tetragonal Ca-Ga-Sn compound CaGaSn2 in No. 139, 119Sn Mössbauer effect | DFT-r2SCAN | tin isomer shift referenced to SnO2 or CaSnO3: 2.35 mm/s | Mössbauer quadrupole splitting of tin: 0.81 mm/s | principal EFG component Vzz at the Sn site: -9.73 ×10²¹ V/m² | Sn quadrupolar asymmetry parameter ηQ: 0.00